Computed values

## InGaZnO4 in a low-density amorphous state at 4.75 g/cm³, O atom (neighbours Ga at 1.81 Å (which has 4 O), Zn at 1.84 Å (3 O), Zn at 1.91 Å (4 O)), non-defective cell, melt-quench realization 7, spectrum broadened by 1 eV, photon energies calibrated using the experimental ZnO peak
r²SCAN with a full core hole results
remark: not checked against measurements; a learned potential made the glass
σ_peak (O K-edge absorption, 1st of 2 peaks): 1.16 Mb
cross section at the 2nd of 2 maxima in the O K-edge NEXAFS: 0.42 Mb